DFT results

| Crystal | Space group | System | Functional | Remark | Result |
|---|---|---|---|---|---|
| ZnO | - | Zn-site Sb (Sb(Zn)), charge +2, spin 1/2, about C3v symmetry, nucleus: Zn with 4 O at 1.93 to 2.09 Å, 3.35 Å from the atom with the most spin, mean of 3 alike | DFT-HSE06 | this charge is never the stable one; the isotropic part lacks core polarization | ⁶⁷Zn Fermi contact parameter a 0.87 MHz; b(⁶⁷Zn) (hyperfine convention A∥ = a + 2b) 0.32 MHz |
| alpha-cristobalite SiO2 (101) surface, single silanol coverage 4.9 /nm² | - | reaction O-Hf(OiPr)3* + H2O → O-Hf(OH)(OiPr)2* + iPrOH (co-reactant's ligand exchange; following O-H* + Hf(OiPr)4 → O-Hf(OiPr)3* + iPrOH; the grafted Hf is bonded to one O and one OH of the surface), surface supercell of 1.63 nm² | HSE06-D3(BJ)//r2SCAN+rVV10 | r2SCAN+rVV10 missed its lab check on barriers; the reference surface relaxed to a lower form | barrier height referenced to the adsorbed state 0.45 eV; ETS relative to separated reactants -0.31 eV; reverse barrier from the adsorbed products 0.29 eV; overall barrier height, largest energy difference between any state and a later, higher one, counting desorption 0.93 eV |
| gas-phase reaction SnH3Ph → SnH2 + C6H6 | - | - | transition-state theory on CCSD(T)//PBE0-D3(BJ) | not checked against measurements | log10[k∞(200 °C)/s⁻¹] -10.7; log10[k∞(300 °C)/s⁻¹] -6.6; log10[k∞(400 °C)/s⁻¹] -3.7 |
| surface reaction N2H4(ads) + O(ads) → NH2NH(ads) + OH(ads) on Ru(0001) bearing 5.9 preadsorbed O per nm² | - | A = 1.02 nm² | optB88-vdW//rev-vdW-DF2 | the same calculation in rev-vdW-DF2 missed its lab check on clean surfaces' barriers | reverse barrier referenced to the products adsorbed separately 0.48 eV; coverage-induced shift of the transition-state energy from its clean-surface value, both relative to the gas phase 0.37 eV |
| amorphous In2O3 (a-In2O3) | - | In atom (neighbours O at 2.07, 2.10, 2.18, 2.20, 2.35 and 2.49 Å; nearest metal In at 2.94 Å; 3.03 Å from the defect) at interstitial H (charge +1; as a hydroxyl; nearest metals In at 2.6 Å, In at 2.6 Å, In at 2.9 Å, In at 3.0 Å and In at 3.2 Å) | HSE06 on r2SCAN geometries | such values missed their lab check, which had only other elements; a learned potential made the glass | ¹¹⁵In nuclear quadrupole coupling constant (C_Q) -290 MHz; ηQ 0.54 |
| amorphous ternary oxide containing indium and gallium in a mole ratio of 1 to 1 | - | Ga atom (bonded to 4 O at 1.80 to 1.90 Å), pristine structure from quench run 4 | HSE06 on r2SCAN geometries | such values missed their lab check; a learned potential made the glass | ⁷¹Ga C_Q 23.4 MHz |
| non-crystalline Al2SiO5 | - | reaction Si-O + HF → Si-F + H-O of one molecule with one Si-O bond, at a typical Si–O–Si linkage of 170°, breaking bond 1.63 Å, target Si bonded to 4 O, leaving O to 2 Si | r2SCAN+rVV10 | this method missed its lab check on reaction energies; a learned potential made the glass; other bonds change too; the search is unsure in glasses with a metal | ΔEr with respect to the isolated gas molecule and the empty glass host (exothermic if < 0) -0.13 eV |
| a-HfO2 with a surface OH coverage of 6.7 per nm² | - | reaction C6H11O* + H* → C6H12O at a full inhibitor layer of 3-hexyne (bound by hexyne + H* → C6H11*; 2.5 per nm²), supercell area of 1.19 nm² | transition-state theory on r2SCAN+rVV10 | this method missed its lab check on layers' densities and losses; one patch of a glass that a learned potential made | Arrhenius activation energy in the forward direction at 250 °C 0.55 eV; forward log10 A (A in s⁻¹, 250 °C) 13.6; common logarithm of the forward-reaction rate coefficient in s⁻¹ at 250 °C 8.2; decadic logarithm of the reverse reaction rate constant, k in s⁻¹, at 250 °C 11.9; Ea,des of the gaseous product at 250 °C (Arrhenius) 1.19 eV; log10 of the pre-exponential factor for product desorption in s⁻¹ at 250 °C 18.1 |
| slab model of the orthorhombic Pca21 Hf0.5Zr0.5O2 (111) surface (free-standing, 8 cation layers) | - | polar c axis, alternating Hf/Zr planes, 1 × (F⁻ added to the positive face, O → F on the negative face) per 45 Å² surface cell | r2SCAN+rVV10 | the same calculation in HSE06 missed its lab check; the k-mesh can miss a band edge | bulk-referenced IP on the positive side of the polarization 7.77 eV; ionisation energy I from bulk Ev at the surface with negative bound charge 7.06 eV |
| Co | Fm-3m | - | RPBE on rescaled PBEsol geometries | not checked against measurements | bulk ballistic G/A along [001] (T = 300 K) 1.64 ×10¹⁵ S/m² |
| reaction TaH2Cp2* → TaHCp2* + H* on Si-terminated TaSi2(10-12) | - | - | RPBE//rev-vdW-DF2 | this method puts whole depositions too far uphill | ΔEr (each adsorbed species calculated separately) 0.14 eV |
| corundum (Al2O3) | - | Al-site P (P(Al)), charge state -2, off-center P, free-carrier scattering neglected, defect concentration 1×10²⁰ cm⁻³ | r2SCAN + T-matrix and Boltzmann transport | this method missed its lab check on dopants that give free carriers; the defect's scattering is probably a little low | lattice thermal conductivity perpendicular to the c axis at 300 K 26.8 W m-1 K-1; lattice thermal conductivity along the c axis at 300 K 27.3 W m-1 K-1 |
| freestanding (100)-oriented monoclinic ZrO2 (P21/c) thin film with a thickness of 6 cation layers | - | Cl substituted for O at 2 Cl per O, 1 O replaced per 28 Å² on each face | r2SCAN+rVV10 | the same calculation in HSE06 missed its lab check; the k-mesh can miss a band edge | ionisation potential from the bulk valence band maximum averaged over the two faces 8.91 eV |
| rutile TiO2 with 1 Be for Ti and 1 O vacancy in 8 formula units | - | lowest arrangement found, stress-free, space group P1, the ideal rutile cell's axes a ≤ b | DFT (LDA) | not checked against measurements | lattice parameter along the a axis 4.568 Å; length of lattice vector b 4.588 Å; length of lattice vector c 2.903 Å; V_cell/Z 30.41 Å^3; largest cell-angle deviation Δθ_max from 90° 1.7 ° |
| low-density a-InGaZnO4 (ρ = 4.75 g/cm³) | - | O atom (bonded to 1 In, 1 Ga and 1 Zn at 1.86 to 2.15 Å), pristine structure from quench run 1 | DFT-r2SCAN | such values missed their lab check; a learned potential made the glass | ¹⁷O NMR quadrupolar coupling parameter C_Q -2.22 MHz; ηQ 0.51 |
| HCO adsorbed on the Mo(110) surface at an ethylbenzene precoverage of 1.7 nm⁻² | - | 1.75 nm² cell, PhEt: ethylbenzene | r2SCAN+rVV10//rev-vdW-DF2 | the same calculation in rev-vdW-DF2 missed its lab check on clean surfaces; the search may have missed a lower arrangement of the layer | energy of formation from CH4(g), H2O(g) and H2(g) 0.21 eV |
| organosilicate glass (SiCOH) with one methyl group to each Si (modelled as Si22C22O33H66) | - | reaction Si-CH3 + H2 → Si-H + CH4 of one molecule with one Si-CH3 bond, at one 1.85 Å bond picked as typical, with the attacked Si bonded to 3 O and 1 C, and the leaving C to 3 H and 1 Si at angles of 110°, 111° and 112° to the bond | rev-vdW-DF2 on r2SCAN+rVV10 geometries | not checked against measurements; the glass is a bond-switching model | energy of the unreacted molecule adjacent to the bond vs. the isolated molecule and guest-free glass 0.03 eV |
| reaction Ni(dmap)* + O* → Ni(CH3N(CH3)CH2C(CH3)O)* + OH* on Ni(111) | - | dmap: 1-dimethylamino-2-propoxide | harmonic transition-state theory on rev-vdW-DF2 | this method missed its lab check on barriers | log10 k_fwd (s⁻¹ per site, unit coverages) at 200 °C 2.5; log10 k_fwd (s⁻¹ per site, unit coverages) at 300 °C 4.4; log10 k_fwd (s⁻¹ per site, unit coverages) at 400 °C 5.8; log10 kb (s⁻¹ per site, unit coverages) at 300 °C 5.4 |
| Mo(NH)F5* → Mo(HF)NF4* on the Mo/N-terminated β-Mo2N(001) surface | - | - | harmonic transition-state theory on RPBE//rev-vdW-DF2 | a lower path, on which other bonds change too, may exist | log₁₀ of the forward rate constant kf (s⁻¹) at 200 °C 0.8; log₁₀ of the forward rate constant kf (s⁻¹) at 300 °C 2.9; log₁₀ of the forward rate constant kf (s⁻¹) at 400 °C 4.4; log10 of the reverse rate constant in s⁻¹ at 300 °C 13.0 |
| O3≡Si• dangling bond near the SiO2/Si0.75Ge0.25(001) interface, with the Si0.75Ge0.25 pseudomorphically strained to Si | - | 3.6 Å into the amorphous SiO2 from interface 2, total charge 0, reaction: Si• + HCl → Si-Cl + H | r2SCAN + harmonic transition-state theory | one path at one site in one model; the released atom ends up bonded, not free; an end point may not be fully relaxed; more than one step, with one saddle converged; the path dips below its start; only H's modes are counted, with one too many at the saddle; no tunnelling; not checked against measurements | KIE (kH/kD) of the forward reaction at 125 °C 0.7; KIE (kH/kD) of the forward reaction at 400 °C 0.8 |
| anatase-phase TiO2 in which zirconium replaces 3 of the titanium atoms in 8 formula units | - | SQS, no configurational averaging, zero stress, space group: P2 | r2SCAN+rVV10 | not checked against measurements | avg. bond distance for Zr 2.072 Å; minimum bond length around Zr 2.041 Å; Zr effective coordination number 6; max. Zr displacement from ideal site 0.08 Å; avg. bond distance for Ti 1.956 Å; minimum bond length around Ti 1.906 Å |
| dissociative attachment process e + MoO2S → O⁻ + MoOS in the gas phase | - | - | PBE0-D3(BJ)//ωB97X-D3(BJ) | not checked against measurements | thermodynamic threshold (T = 0 K) 4.25 eV |
| beta-Ga2O3 | C2/m | Li on Ga's site, tetrahedral Ga site, charge -2, no free-carrier scattering, 1e20 defects/cm³, averaged over directions | r2SCAN + T-matrix and Boltzmann transport | this method missed its lab check on dopants that give free carriers; the defect's scattering is probably a little low; the change in the bonds probably reaches beyond the atoms calculated; probably a little high, from the phonon mesh | relative decrease in lattice thermal conductivity κL at 300 K 12 %; 1/κ_defective − 1/κ_pristine at 300 K 7.4 m K/kW |
| amorphous SiBCN with 8 at.% H (Si28B24N54C8H10 model) | - | reaction Si-C + HF → Si-F + H-C of one molecule with one Si-C bond, one representative site: d(Si–C) = 2.01 Å, attacked Si neighbors 2 N + 2 C, leaving C neighbors 4 Si, ∠Si–C–Si = 91°, 115°, 117° from this bond | r2SCAN+rVV10 | this method missed its lab check on reaction energies; the glass is a bond-switching model; this glass's gap and easiest reactions may be those of defects; the molecule splits at another bond first | reaction free energy ΔG (T = 25 °C, p = 1 bar for each gas) 0.88 eV; reaction free energy ΔG (T = 400 °C, p = 1 bar for each gas) 1.51 eV; reaction free energy ΔG (T = 900 °C, p = 1 bar for each gas) 2.34 eV |